| crystal | case | theory | remark | result |
|---|---|---|---|---|
| fluorine incorporated in place of oxygen in the amorphous Ga2O3 network | O site with O–Ga bonds of 1.86, 1.86 and 1.91 Å before defect formation, εF at the CBM, μ = ½E(F2) and ½E(O2) | DD-PBE0 | a learned potential made the glass; not checked against measurements; one site in one model; includes a lasting rearrangement of the glass | E^f (q = -1) -0.40 eV |
| Ir(acac)(CO) + CH3CH2I → Ir(C2H5)(acac)I(CO) (gas-phase oxidative addition) | acac: acetylacetonate | ωB97M-V//ωB97X-D3(BJ) | - | κ_Eckart (highest TS, 100 °C) 1; κ_Eckart (highest TS, 200 °C) 1; κ_Eckart (highest TS, 300 °C) 1; κ_Eckart (highest TS, 400 °C) 1 |
| MoO(HCl)(NH)Cl3 adsorbed on the Mo/N-terminated (001) surface of β-Mo2N | - | rev-vdW-DF2 | some starts fell apart, so it may be short-lived | net Bader charge of the adsorbate -1.93 e; work-function difference between the surface with and without the adsorbate, one adsorbate per 1.08 nm² 0.87 eV; highest harmonic wavenumber of the adsorbate 3169 1/cm |
| a-Si3N4 slab terminated by NH2 (4.3 nm⁻²) and NH (4.3 nm⁻²) | reaction N-H* + Ru(dmpd)2 → N-Ru(dmpd)* + Hdmpd (Ru(dmpd)2 = bis(2,4-dimethylpentadienyl)ruthenium) at a full inhibitor layer of acetic acid (bound by AcOH + NH2* → C2H3O2* + NH3; 4.3 per nm²), surface cell area 1.16 nm² | ωB97M-V//r2SCAN+rVV10 | not checked against measurements; a spectator ligand has slipped on or left its metal; its edge-sharing tetrahedra may be unusually reactive; one patch of a glass that a learned potential made; the slab has a lower form | reaction energy from the separated reactants to the adsorbed products 2.16 eV |